Calculated properties

## hexagonal TaSi2(0001)/rhombohedral BaTiF6(11-20)
r2SCAN+rVV10 with HSE06 band edges results
remark: this method failed a lab check: a barrier's change between two metals on one substrate
Ec − EF at the interface: 0.57 eV
EF − Ev at the interface: 6.07 eV

## WC-type MoP(10-10)/tetragonal NiF2(110)
r2SCAN+rVV10 with HSE06 band edges results
remark: this method failed a lab check: a barrier's change between two metals on one substrate
Ec − EF at the interface: 2.59 eV
EF − Ev at the interface: 3.40 eV

## LaGa2/GaN(000-1) interface
r2SCAN with HSE06 band edges results
remark: this method failed its lab check
Ec − EF at the interface: 0.92 eV
EF − Ev at the interface: 2.23 eV

## Au(111)/rock salt-structured KBr(001) interface
r2SCAN+rVV10 with HSE06 band edges results
Ec − EF at the interface: 3.19 eV

## tetragonal NbTe4(110)/stannite Cu2CdSnTe4(101)
r2SCAN+rVV10 with HSE06 band edges results
remark: this method failed a lab check: a barrier's change between two metals on one substrate
Ec − EF at the interface: 0.38 eV
EF − Ev at the interface: 0.13 eV

## AuSn/GaAs(110) interface
r2SCAN with HSE06 band edges results
remark: this method failed its lab check
Ec − EF at the interface: 0.73 eV
EF − Ev at the interface: 0.49 eV

## TiAl(101) on HfSiO4(100) (zircon structure)
r2SCAN+rVV10 with HSE06 band edges results
Ec − EF at the interface: 2.25 eV

## Pnma NiSi(001) on R-3c Al2O3(01-12)
r2SCAN+rVV10 with HSE06 band edges results
remark: this method failed a lab check: a barrier's change between two metals on one substrate
Ec − EF at the interface: 3.81 eV
EF − Ev at the interface: 4.39 eV

## α-Ti3AlC2(0001)/orthorhombic LaYO3(110)
r2SCAN+rVV10 with HSE06 band edges results
remark: this method failed a lab check: a barrier's change between two metals on one substrate
Ec − EF at the interface: 1.78 eV
EF − Ev at the interface: 4.57 eV

## Pm-3m ZrRh3(111) on P212121 BaGeO3(001)
r2SCAN+rVV10 with HSE06 band edges results
remark: this method failed a lab check: a barrier's change between two metals on one substrate
Ec − EF at the interface: 0.52 eV
EF − Ev at the interface: 4.98 eV

## Pt(111)/fluorite-structured BaF2(111) interface
r2SCAN+rVV10 with HSE06 band edges results
Ec − EF at the interface: 4.54 eV

## cubic TaN(100)/rhombohedral B(01-12)
r2SCAN+rVV10 with HSE06 band edges results
remark: this method failed a lab check: a barrier's change between two metals on one substrate
Ec − EF at the interface: 1.55 eV
EF − Ev at the interface: 0.50 eV